DFT results

crystal & symmetry & system & functional & remark & result \\
\hline
Nb at the coincidence-site interface joining Mo(110) to TiN(001) & - & one solute atom per 0.84 nm², matched at 12:10 surface cells, rotated by 26.2°, TiN strained by -1.9% and -4.1% & r²SCAN & this method missed its lab check; an idealized interface, with no sites tried inside the TiN; may not be fully relaxed; the fracture surfaces are metastable & Rice-Wang change in the work of separation per solute atom (negative if embrittling) (solute on the TiN fracture surface) 4.51 eV; change in the work of separation per area (solute on the TiN fracture surface) 0.86 J/m² \\
low-density amorphous InGaZnO4 (5.24 g/cm³) & - & In atom (neighbours O at 2.08, 2.09, 2.16 and 2.16 Å; H at 1.87 Å; nearest metal Ga at 3.17 Å; 1.87 Å from the defect) at an O vacancy holding one H (charge +1; as H on metal; the missing O was bonded to 2 In and 1 Ga; nearest metals In at 2.0 Å, Ga at 2.0 Å, In at 2.1 Å, Ga at 3.0 Å and In at 3.5 Å) & LAK on r²SCAN geometries & such values missed their lab check, which had only other elements; a learned potential made the glass; the sign means little, as η is near 1 & quadrupole coupling C_Q of ¹¹⁵In -258 MHz; field-gradient asymmetry η 0.93 \\
D022 Al3V & I4/mmm & D022 structure & HSE & not checked against measurements & Fermi surface area summed over both spins 1.94 Å⁻²; mean Fermi velocity 3.44 ×10⁵ m/s; density of states at the Fermi level 0.102 states/(eV atom) \\
single gas-phase pair of neutral P and Tl atoms & - & lowest electronic state found, relative to the separate atoms & scalar-relativistic r²SCAN & not checked against measurements & interaction energy (0.6 Å apart) 993.0 eV; interaction energy (0.7 Å apart) 597.8 eV; interaction energy (0.8 Å apart) 364.4 eV; interaction energy (0.9 Å apart) 223.7 eV \\
gaseous GaH3(OH2) & - & name: aquatrihydridogallium & r²SCAN-D4//ωB97X-D3(BJ) & not checked against measurements & vertical ionization energy 10.03 eV; adiabatic ionization energy 9.01 eV; adiabatic electron affinity (the anion is in loosely held pieces) 0.34 eV; anion vertical detachment energy (the anion is in loosely held pieces) 1.55 eV \\
reaction [RuCl2(CO)3]2(g) + 5/2 Si2H6(g) → Ru2Si3(s) + 2 SiCl2(g) + 6 CO(g) + 15/2 H2(g) & - & - & CCSD(T) with measured sublimation enthalpies and rev-vdW-DF2's formation energy of the solid & - & reaction enthalpy at 298 K -0.14 eV \\
monoclinic HfO2 & P21/c & Mg on Hf's site, charge -1, spin 1/2, about C1 symmetry, nucleus: O with 2 Hf at 2.16 to 2.23 Å and 1 Mg at 2.17 Å, with the most spin & HSE & this charge is never the stable one & net p spin on the atom (in its PAW sphere) 0.684 electrons \\
wz-GaN:Ca,Nb with 33.3% Ca and 16.7% Nb as percentages of all cation sites & - & stress-free, one quasi-random Ga24Ca16Nb8N48 cell & r²SCAN+rVV10 & not checked against measurements & lattice constant a 3.466 Å; lattice constant c 5.309 Å \\
amorphous phase of In-Ga-Zn-O with 1:1:2 cation stoichiometry & - & Zn atom (bonded to 3 O; to 4 O without the defect; 1.69 Å from the defect) at an O vacancy (charge 0; the missing O was bonded to 2 In and 2 Zn; nearest metals Zn at 1.7 Å, In at 2.0 Å, In at 2.1 Å, Zn at 2.4 Å and In at 3.2 Å) & LAK on r²SCAN geometries & such values missed their lab check; a learned potential made the glass & quadrupole coupling C_Q of ⁶⁷Zn 25.7 MHz \\
bromine-covered silicon (001) 2×1 surface & - & neutral P atom on Si's site, 2.36 nm² cell & r²SCAN+rVV10 & this method missed its lab check & segregation energy from the ninth atomic layer to the top atomic layer (negative if favourable) 0.53 eV; segregation energy from the ninth atomic layer to the second atomic layer (negative if favourable) -0.08 eV; segregation energy from the ninth atomic layer to the third atomic layer (between the dimer rows) (negative if favourable) 0.22 eV; segregation energy from the ninth atomic layer to the third atomic layer (under a dimer row) (negative if favourable) -0.15 eV; segregation energy from the ninth atomic layer to the fourth atomic layer (between the dimer rows) (negative if favourable) 0.13 eV; segregation energy from the ninth atomic layer to the fourth atomic layer (under a dimer row) (negative if favourable) -0.11 eV \\
gas-phase reaction Ag(hfac)(thf) → Ag(hfac) + THF & - & hfac: hexafluoroacetylacetonato, thf: tetrahydrofuran & ωB97M-V//PBE0-D3(BJ) & not checked against measurements & bond dissociation enthalpy at 298 K 76.3 kJ/mol; Gibbs energy of reaction at 298 K and 1 bar 28 kJ/mol; Gibbs energy of reaction at 500 K and 1 bar -9 kJ/mol; Gibbs energy of reaction at 700 K and 1 bar -45 kJ/mol \\
fragmentation of an isolated SnF2(OH)2 molecule into SnF2(OH)⁻ and OH upon electron attachment & - & - & PBE0-D3(BJ)//ωB97X-D3(BJ) & not checked against measurements & thermochemical threshold energy at 0 K -0.09 eV \\